{"formula": "baddeleyite (zirconium oxide)", "case": "interstitial nickel diffusion, path: the lowest for long-range travel within one plane, charge 0", "xc": "r2SCAN", "remark": "not checked against measurements", "migration barrier at a hydrostatic volumetric strain of -1.5% [eV]": 1.814, "migration barrier at a hydrostatic volumetric strain of +1.5% [eV]": 1.562, "migration energy at -2% biaxial strain in the (001) plane [eV]": 1.853, "migration energy at +2% biaxial strain in the (001) plane [eV]": 1.492, "migration barrier Em, uniaxially stressed along [100] to -1% strain [eV]": 1.758, "migration barrier Em, uniaxially stressed along [100] to +1% strain [eV]": 1.627}
{"formula": "polar orthorhombic (Pca21) Hf0.5Zr0.5O2 with Mg on 3.12% of the cation sites and compensating vacancies on 1.56% of the O sites", "case": "(111) film at -2% biaxial strain, one quasi-random Zr16Hf15MgO63 cell, single domain, axis 1 the long one and 3 along the polarization as counted from fluorite", "xc": "LDA", "remark": "not checked against measurements", "substrate-clamped piezoelectric constant d33,f in the out-of-plane direction [pm/V]": -2.82}
{"formula": "NH2NH(ads) → NH2(ads) + NH(ads) on Mo(111)", "xc": "RPBE//rev-vdW-DF2", "energy barrier for the surface reaction from the adsorbed initial state [eV]": 0.34}
{"formula": "SiH3I adsorbed on Co/Si-terminated CoSi(100)", "xc": "optB88-vdW//rev-vdW-DF2", "remark": "the same calculation in rev-vdW-DF2 missed its lab check on binding energies; some starts fell apart, so it may be short-lived", "ΔG_ads (harmonic approximation, 200 °C, 10 Pa) [eV]": -0.69, "ΔG_ads (harmonic approximation, 300 °C, 10 Pa) [eV]": -0.43, "ΔG_ads (harmonic approximation, 400 °C, 10 Pa) [eV]": -0.18}
{"formula": "low-density amorphous structure of InGaZnO4 at 5.53 grams per cubic centimetre", "case": "O atom (bonded to 1 In, 1 Ga and 2 Zn; 2.60 Å from the defect) at interstitial H (charge -1; as H on metal; nearest metals Zn at 1.8 Å, In at 1.9 Å, Zn at 2.5 Å, Ga at 2.8 Å and In at 3.1 Å)", "xc": "r2SCAN", "remark": "not checked against measurements; a learned potential made the glass; usually not the lowest form at this charge; without the cell's charged background, about 0.2 eV higher per unit of positive charge; with the core hole its sign may differ", "initial-state O 1s core-level binding energy shift relative to the O average in the defect-free film [eV]": 0.04, "O 1s binding energy shift without final-state effects, relative to the same atom in the absence of the defect [eV]": -0.14}
{"formula": "one Re atom on suspended single-layer 1H-MoS2 with two vertically aligned S vacancies, one per face", "xc": "HSE06+rVV10 on r2SCAN+rVV10 geometries", "remark": "not checked against measurements; leaving the opening costs more", "barrier to cross the sheet from its landing position [eV]": 2.21}
{"formula": "cyclo-CH2CH2CH2CH2CH2CH2CH2CH2 adsorbed on Rh(211)", "xc": "optB88-vdW//rev-vdW-DF2", "remark": "the same calculation in rev-vdW-DF2 missed its lab check on binding energies", "ΔG_ads (harmonic approximation, 200 °C, 10 Pa) [eV]": 0.10, "ΔG_ads (harmonic approximation, 300 °C, 10 Pa) [eV]": 0.35, "ΔG_ads (harmonic approximation, 400 °C, 10 Pa) [eV]": 0.61}
{"formula": "Cu2O(100) slab with 5.6 bridge-bonded OH per nm² (native Cu oxide model)", "case": "reaction HfCp2Cl2 → Hf(C5H5)2Cl* + Cl* (HfCp2Cl2 = dichlorobis(cyclopentadienyl)hafnium), in-plane cell area 1.43 nm², pressure of the gas 10 Pa", "xc": "transition-state theory on optB88-vdW//r2SCAN+rVV10", "remark": "r2SCAN+rVV10 missed its lab check on sticking probabilities; the product can fall back, so it assumes a further step that takes 1 s; with estimated vibrations", "lg(r_net / s⁻¹) per site, competing pathways excluded, T = 150 °C": -0.4, "lg(r_net / s⁻¹) per site, competing pathways excluded, T = 250 °C": -3.2, "lg(r_net / s⁻¹) per site, competing pathways excluded, T = 350 °C": -5.1, "lg(r_net / s⁻¹) per site, competing pathways excluded, T = 450 °C": -6.4}
{"formula": "gaseous ZrMe", "xc": "PBE0-D3(BJ)", "remark": "a ground state's spin is unsure", "energy of the quartet relative to the doublet [kJ/mol]": -12.9}
{"formula": "the reaction Ti(HF)NF3* → TiNF3* + HF* on N/Ti-terminated TiN(100)", "xc": "r2SCAN+rVV10//rev-vdW-DF2", "remark": "the same calculation in rev-vdW-DF2 missed its lab check; freeing the products takes more than this barrier; a reactant or product has no intact minimum", "energy barrier for the surface reaction from the adsorbed initial state [eV]": 0.45}
{"formula": "second transition state in the aqueous cleavage of the Si-Si bond of SiH(OH)2-SiH3 (a cluster model of silicon) by HF", "case": "3 further explicit waters, etchant at 1 mol/L, associative path; at this point: Si-Si breaks and 3 H transfers", "xc": "B3LYP-D4/C-PCM", "length of the Si–Si bond to the leaving group [angstrom]": 3.299, "magnitude of the imaginary vibrational frequency [1/cm]": 120}
{"formula": "polar orthorhombic (Pca21) HfO2 with Ce on 6.25% of the cation sites", "case": "(111) film at +3% biaxial strain, one quasi-random Hf30Ce2O64 cell", "xc": "r2SCAN", "remark": "not checked against measurements", "εr^S (static, mean)": 29.2, "static dielectric constant normal to the film at fixed strain": 26.3, "ε∞ (mean)": 4.82, "clamped static relative permittivity along a (long axis)": 21.7, "strain-clamped static dielectric constant εbb": 31.6, "polar-axis (c) static dielectric constant, strain-clamped": 34.5}